DFT results

Q: What does transition-state theory on r2SCAN+rVV10 (no better than guessing on published processes) give for the initial uptake of tricarbonyl(trimethylenemethane)ruthenium after the inhibitor trichloro(propyl)silane (100 Pa; a layer with a one-molecule gap in each cell wherever it stays) on clean (100) face of TiN versus amorphous Si₃N₄ carrying 4.3 NH₂ and 4.3 NH groups per square nanometer (precursor partial pressure 10 Pa) (remark: this method missed its lab check on sticking probabilities; first steps on ideal surfaces, not a film's selectivity; one patch of a glass that a learned potential made; the limits are for a further step that takes 1 s or no time; the slab has a lower form; this approach missed its lab check on selectivity; uptake on Si3N4 is rough; uptake on TiN(100) is rough)?
A: The lower-bound log₁₀ uptake-rate ratio, TiN(100)/Si₃N₄, at 250 °C is 5.7, the lower-bound log₁₀ uptake-rate ratio, TiN(100)/Si₃N₄, at 350 °C is 2.7, the upper estimate of the log10 relative uptake rate, TiN (100) versus Si₃N₄, at 250 °C is 16.5 and the upper estimate of the log10 relative uptake rate, TiN (100) versus Si₃N₄, at 350 °C is 13.5.